DFT results

compound; system; functional; remark; mean bond length of zirconium atoms [Å]
monoclinic (P21/c) ZrO2 with Be on 3.12% of the cation sites and compensating vacancies on 1.56% of the O sites; clamped to the polar phase's (111) plane at 0% biaxial strain, in its own lowest orientation, one quasi-random Zr31BeO63 cell; r²SCAN+rVV10; the monoclinic phase is strongly distorted; 2.131